First-principles data

Task: estimate the r2SCAN+rVV10 result for monoclinic PbKGeBr5 in C2/c.
Answer: field gradient Vzz (Ge) -5.11 ×10²¹ V/m², field gradient's asymmetry (Ge) 0.35, quadrupole coupling size (Ge) 24.2 MHz and highest NQR line (Ge) 3.99 MHz